Calculated properties

[rev-vdW-DF2] BH2 on the Rh(211) surface at a hexafluoroacetylacetonate precoverage of 1.7 nm⁻², 1.78 nm² cell, hfac: hexafluoroacetylacetonate (remark: the layer has a lower arrangement that the search missed; the search may have missed a lower arrangement of the layer): d_min(B–Rh), adsorbate B to surface Rh = 2.08 Å, d_min(H–Rh), adsorbate H to surface Rh = 1.81 Å, longest intra-adsorbate B-H bond length = 1.35 Å
[HSE06 ΔSCF on r2SCAN geometries] amorphous oxide with a metal composition of In:Ga:Zn = 2:1:2, nearest metal to an H on metal at an O vacancy holding one H (charge -1; with two electrons trapped on metals) (remark: not checked against measurements; a learned potential made the glass; some sites may ionize in a larger cell; most sites are probably less stable than at charge +1): 1-sigma scatter of the Zn 2p core-electron binding energy shift (ΔCEBE) across 7 sites where the atom concerned is zinc = 0.18 eV
[DD-r2SCAN] α-aluminum(III) oxide (R-3c, No. 167), point defect Fe_i, minimum-energy configuration at every charge state (remark: the spin is unsure; not checked against measurements): (2+/+) level relative to the valence band maximum = 5.77 eV, pressure coefficient of the (+2/+1) transition level relative to the valence band maximum = 5 meV/GPa, pressure derivative of the (+2/+1) level depth below the conduction-band minimum = 45 meV/GPa
[DD-PBE0 on HSE06 geometries] β-gallium sesquioxide (C2/m, No. 12), Ca_Ga–Hf_Ga complex, charge +1, spin 1/2, on the Ga site with 6 O at a mean 2.00 Å and the Ga site with 6 O at a mean 2.00 Å, about C1 symmetry, nucleus: Ga with 4 O at 1.80 to 1.91 Å, 1.91 Å from the atom with the most spin: ⁶⁹Ga nuclear quadrupole coupling eQV_zz/h = 37.5 MHz, spin density integrated over the atom's Voronoi cell = -0.005 electrons
[PBE0-D3(BJ)/SMD//B3LYP-D4 with no outer waters] aqueous ligand substitution [TaOF2(OH)2(H2O)]⁻ + HF → [TaOF3(OH)(H2O)]⁻ + H2O (remark: not checked against measurements, and ωB97M-V/SMD's mean absolute error on binding constants is 9.3 log units): log Keq at 25 °C = 9.7
[HSE06-D3(BJ)//r2SCAN+rVV10] otherwise H-covered Ge(001) with a (2×1) reconstruction, reaction SiH2Cl* + H* → SiH2* + HCl(g) (elimination from an adsorbed fragment; the group's Cl leaves with the other site's H) at the two atoms of one dimer (Ge-SiH2Cl and Ge-H), lateral cell area of 2.56 nm² (remark: not checked against measurements; the path's product lies well above the lowest): reaction energy ΔEr to the isolated products = 2.60 eV, reaction energy with products still adsorbed = 2.30 eV, desorption energy of the volatile product = 0.30 eV
[DFT-HSE06] cubic yttrium sesquioxide, Al_Y–v_O complex, charge +1, spin 1/2, on the Y site with 6 O at a mean 2.28 Å, about C1 symmetry, nucleus: Y with 5 O at 2.20 to 2.34 Å, 4.1 Å from the atom with the most spin (remark: hardly checked against measurements for such a metal; the orbital term is left out, and may be large; the isotropic part lacks core polarization): ⁸⁹Y principal hyperfine coupling constant (smallest in magnitude) = -67.5 MHz, ⁸⁹Y principal hyperfine coupling constant (intermediate in magnitude) = -67.8 MHz, ⁸⁹Y principal hyperfine coupling constant (largest in magnitude) = -82.6 MHz
[DFT-r2SCAN] amorphous InZnO_x (In/Zn = 1/5), O atom (of a hydroxyl; neighbours Zn at 1.98 Å (which has 3 O), Zn at 2.02 Å (4 O), Zn at 2.34 Å (6 O); H at 1.002 Å; 1.0 Å from the defect) at interstitial H (charge -1; as a hydroxyl; nearest metals Zn at 2.4 Å, Zn at 2.5 Å, Zn at 2.7 Å, Zn at 2.8 Å and Zn at 2.8 Å) (remark: such values missed their lab check; a learned potential made the glass; it may ionize in a larger cell; metals trap two of the electrons, and in HSE06 such forms are almost never as stable as charge +1; the sign means little, as η is near 1): nuclear quadrupole coupling constant C_Q of ¹⁷O = 4.31 MHz, EFG asymmetry parameter η = 0.95
[PBEsol on r2SCAN geometries] zirconium(III) nitride (ZrN) (Fm-3m, No. 225), point defect Os_N, element-rich limits at μi = μi(pure element) or where a vacancy formation energy reaches zero, other compounds neglected (remark: not checked against measurements): Os impurity formation energy in the Zr-rich limit, referenced to bulk Os = 4.99 eV, Os impurity formation energy in the N-rich limit, referenced to bulk Os = 7.97 eV
[ωB97X-D3(BJ)] pre-reaction complex of the gas-phase abstraction Ta(N(CH3)2)5 + H → Ta(CH3NCH2)(N(CH3)2)4 + H2, doublet spin state: distance between the C and H atoms whose bond is broken in the reaction = 1.10 Å, Mayer bond index of the C-H bond that the reaction cleaves = 0.94, internuclear distance R(H–H) of the bond created by the reaction = 2.17 Å, Mayer bond index for the H-H bond formed by the reaction = 0.00
[rev-vdW-DF2] CH3CH(CH3)OH on MeCp-covered Ir(111) (MeCp coverage 1.9 nm⁻²), lateral cell area: 1.61 nm² (remark: this method missed its lab check on clean surfaces; the clean surface's cell may differ in width; it binds differently on the clean surface): E_ads − E_ads(clean surface), positive if weaker = 0.23 eV
[rev-vdW-DF2] S substituting for one Ti atom at a depth of 5.1 Å in Si/Ti-terminated Ti5Si3(0001), S moves off-site on relaxation: vertical position of S above the clean surface's outermost atoms = -3.92 Å, off-site relaxation distance of sulfur = 2.02 Å, shortest d(S–Ti) = 2.35 Å, Bader effective charge of S = -1.26 e, largest host-lattice atomic displacement u_max = 0.27 Å
[DFT-PBEsol] diffusion of the Ti vacancy along the Σ5 (210)[001] symmetric tilt grain boundary in rock-salt TiN (remark: not checked against measurements): ΔE_seg (reference: same defect in bulk TiN, negative = segregation favored) = -0.31 eV
[DFT-HSE06] zircon-type ZrSiO4, F_O–P_Si complex, charge +1, spin 1/2, about Cs symmetry, nucleus: O with 1 Si at 1.64 Å and 2 Zr at 2.15 to 2.29 Å, 2.79 Å from the atom with the most spin, mean of 2 alike (remark: this charge is never the stable one): a_iso(¹⁷O) = -21.7 MHz, A_dip(¹⁷O) (A∥ = A_iso + 2A_dip) = -7.99 MHz, ¹⁷O quadrupole coupling constant = -2.67 MHz, EFG asymmetry parameter η = 0.66, spin density integrated over the atom's Voronoi cell = 0.052 electrons, local s-channel spin population (PAW-sphere projection) = 0.003 electrons
[r2SCAN on HSE06 geometries] monoclinic HfO2 (P21/c), Sn on Hf's site next to Y on Hf's site, charge 0, spin 1/2, about C1 symmetry, nucleus: O with 3 Hf at 2.05 to 2.13 Å, 2.74 Å from the atom with the most spin (remark: the sign means little, as η is near 1): ¹⁷O quadrupole coupling constant = -0.45 MHz
[DFT-r2SCAN] Bi atom occupying an Ta site in amorphous Ta4N5, unweighted average over sites (remark: a learned potential made the glass): QB(Bi) = 0.80 e, volume assigned to bismuth by Bader partitioning of the charge density = 21.4 Å³, Bi magnetic moment = 0 μ_B, d_min(Bi–X), X = any neighbouring atom = 2.31 Å
[RPBE] isolated Bi adatom at a close-packed step edge of W(110) (remark: the same calculation in r2SCAN+rVV10 missed its lab check on barriers): diffusion barrier for hops on the terrace above the step = 0.532 eV, diffusion barrier for hopping along the lower step edge = 0.390 eV, energy barrier for an adatom at the upper step edge to hop down to the lower terrace = 0.634 eV, ES barrier for descent by hopping, E_saddle(step) − E_saddle(terrace) = 0.342 eV
[DD-PBE0 on HSE06 geometries] elemental silicon (Si), Au_Si–Ge_Si complex, charge +1, spin 1, about Cs symmetry, nucleus: Ge with 3 Si at 2.39 to 2.40 Å and 1 Au at 2.57 Å, part of the defect, 2.57 Å from the atom with the most spin (remark: the ground state is unsure; the isotropic part lacks core polarization): isotropic hyperfine coupling A_iso of the ⁷³Ge nucleus = 1.62 MHz, uniaxial part (A∥ − A_iso)/2 of the Ge-73 hyperfine tensor = -0.42 MHz
[DFT-PBEsol] hydroxyl-covered monoclinic ZrO2(-111) with 4.5 bridged OH groups per nm², band of the Zr-O stretch of O bonded to Hf and Zr (mixed with the symmetric Hf-O stretch of O bonded to Hf and Zr; the higher in wavenumber of 2 such; one mode per cell) at the reacting site after the step O-H* + O-HfCl3* → (O)2HfCl2* + HCl (earlier: HfCl4 binds at O-H and loses Cl as HCl), A_cell = 1.3 nm² (remark: such values missed their lab check in r2SCAN+rVV10; the product may have lower forms): harm. freq. = 718 cm-1
[r2SCAN+rVV10] polar orthorhombic HfO2 (space group 29) with cation-site Gd at 6.25% and compensating O vacancies on 1.56% of the O sublattice, εxx = εyy = +2% referred to the polar phase's (001) plane, this phase's own lowest-energy orientation, one SQS realization, Hf30Gd2O63 (remark: not checked against measurements): shortest cell edge in the pseudocubic setting = 4.981 Å, intermediate axis length of the pseudocubic unit cell = 5.137 Å, longest pseudocubic lattice parameter = 5.356 Å
[r2SCAN ΔSCF on r2SCAN+rVV10 geometries] Ru(0001)-p(2×2)-O (θ = 1/4, hcp sites), Ru atom (in C6H8Ru; bonded to 4 C, and to O and 3 Ru of the surface) of reacted (benzene)(1,3-cyclohexadiene)ruthenium (split into C6H8Ru (on O and Ru) and C6H6 (with no bond to the surface)), areal coverage of 0.99 per square nanometer (remark: its lab check passed, but had no case like this; other products may be lower; less sure for a transition metal in a compound): Ru 3d5/2 core-level binding energy relative to EF (calibrated against one experimental peak) = 279.64 eV, Ru 3d5/2 relative binding energy (substrate line set to zero) = -0.36 eV, Ru 3d5/2 CLS in the initial-state approximation, relative to the substrate peak = -0.63 eV, Ru 3d5/2 XPS shift due to final-state effects, measured from the substrate's own peak = 0.27 eV
[HSE06 + one-dimensional multiphonon theory] gallium mononitride (GaN), B_Ga–Be_Ga complex, spin state with total moment 1 μB for defect charge 0 and 0 μB for defect charge -1 (remark: the pair isn't bound at some charges; the carrier changes its orbital on the way; from an extrapolated curve; other routes probably dominate; such values missed their lab check badly, and real capture can be far faster): σp (direct multiphonon, 300 K, q = -1) = 5.5e-15 cm², σp (direct multiphonon, 150 K, q = -1) = 1.1e-14 cm², σp (direct multiphonon, 450 K, q = -1) = 3.6e-15 cm², hole capture coefficient Cp at 300 K by direct multiphonon capture, initial charge state -1 = 5.6e-08 cm³/s, activation energy of the hole capture cross section near 300 K for charge state -1 = -0.03 eV
[DFT-HSE06] interstitial O near the interface of amorphous HfO2 on amorphous In3GaZn2O8, 0.3 Å into the amorphous In3GaZn2O8 from interface 2, bonded to 1 Hf + 1 In + 1 O at charge 0, bonded to 2 Hf + 1 In at charge -2 (remark: one site in one model; not converged with the cell's size; its depth differs with its charge; this method missed its lab check): effective electron correlation energy, U_eff, of the defect in charge state -1 = -1.33 eV
[RPBE] titanium monoaluminide (TiAl) (P4/mmm, No. 123), L1₀, constrained uniaxial strain normal to (100), lateral strains zero: Cauchy stress at 1.2% tensile strain = 1.97 GPa, Cauchy stress at 3% tensile strain = 4.79 GPa, Cauchy stress at 6% tensile strain = 9.04 GPa, Cauchy stress at 9% tensile strain = 12.7 GPa, Cauchy stress at 12% tensile strain = 15.6 GPa, Cauchy stress at 15% tensile strain = 18.0 GPa
[ωB97X-D3(BJ)] pre-reactive complex for the protonolysis reaction ZrCl4 + PH3 → Zr(PH2)Cl3 + HCl in the gas phase, S = 0: entropy relative to the separated reactants at 298 K and 1 bar = -135.9 J/(mol K), Hirshfeld fragment charge (first reactant) = -0.23 e
[r2SCAN ΔSCF on r2SCAN+rVV10 geometries] α-cristobalite SiO2(101) with 4.9 single silanols per nm², O atom (in C8H23OSb2Si2; bonded to C and Sb; accepting an H bond from O) of the adsorbed product of the step O-Sb(OEt)2* + Sb(SiMe3)3 → O-Sb(OEt)(Sb(SiMe3)2)* + SiMe3(OEt) (earlier: Sb(OEt)3 binds at O-H and loses OEt as EtOH), coverage 0.61 per nm² (remark: not checked against measurements; the product may have lower forms; less sure, as electrons probably drifted into a level that the hole pulls down): core-level O 1s binding-energy shift (relative to O bonded to C and Sb in gaseous Sb(OEt)3) = 0.14 eV, final-state (screening) part of the O 1s shift (relative to O bonded to C and Sb in gaseous Sb(OEt)3) = -0.98 eV
[DFT-r2SCAN] tantalum disilicide (TaSi2) (P6222, No. 180), vacancy-mediated migration of Pd, replacing silicon, with a silicon-site vacancy as its partner (remark: this method missed its lab check): activation energy for diffusion with a frozen-in vacancy concentration = 0.82 eV
[RPBE//r2SCAN+rVV10] fluorinated rutile SnO2 (110) facet with 9.3 × 10¹⁴ F atoms/cm², reaction Sn(tfac)* + 3 F* → Sn vacancy + SnF3(tfac)(g) (tfac = trifluoroacetylacetonate) at a top Sn atom (originally bonded to 5 O and 1 F), A = 1.29 nm² per surface cell (remark: not checked against measurements; sensitive to the slab's thickness): desorption energy of the volatile etch product = 1.30 eV
[PBEsol on HSE06 geometries] zinc monoxide (ZnO), Cu_Zn–S_O complex, charge 0, spin 1/2, about Cs symmetry, nucleus: Cu with 3 O at 1.91 to 2.12 Å and 1 S at 2.22 Å, part of the defect and with the most spin: spin density integrated over the atom's Voronoi cell = 0.500 electrons
[r2SCAN with half a core hole] non-crystalline InGaZnO4, O atom (of a hydroxyl; neighbours In at 2.05 Å (which has 6 O), In at 2.12 Å (6 O); H at 0.978 Å; 0.98 Å from the defect) at interstitial H (charge +1; as a hydroxyl; nearest metals Ga at 2.3 Å, In at 2.5 Å, Zn at 2.5 Å, In at 2.8 Å and In at 3.4 Å), broadened by 1 eV, energy scale aligned to the experimental peak of ZnO (remark: not checked against measurements; a learned potential made the glass; includes a lasting rearrangement of the glass): σ_peak (O K-edge absorption, 1st of 2 peaks) = 0.63 Mb, O K-edge absorption cross section at the 2nd of 2 peaks = 1.55 Mb
[LAK on r2SCAN geometries] amorphous InGaO_x (In/Ga = 3/1), H atom (of a hydroxyl; nearest O at 0.979 and 1.89 Å; its O has Ga at 2.00 Å (which has 6 O), In at 2.14 Å (6 O)) at interstitial H (charge +1; as a hydroxyl; nearest metals Ga at 2.5 Å, In at 2.5 Å, Ga at 2.7 Å, In at 2.7 Å and Ga at 3.0 Å) (remark: such values missed their lab check, which had only other elements; a learned potential made the glass; includes a lasting rearrangement of the glass): C_Q (e²qQ/h) of ²H = 0.248 MHz, EFG asymmetry parameter η = 0.10
[LDA on r2SCAN+rVV10 geometries] polar Pca2_1 ZrO2(001) slab between the (0001) faces of two titanium electrodes shorted together, 8 cation monolayers, misfit taken up by straining the hcp Ti, atomically abrupt interfaces, no domain walls, polarization referred to the cubic fluorite structure (remark: the same calculation in r2SCAN+rVV10 missed its lab check; includes any change in the interface's bonding): ΔΦB for electrons (P away from electrode − P toward electrode) = 0.30 eV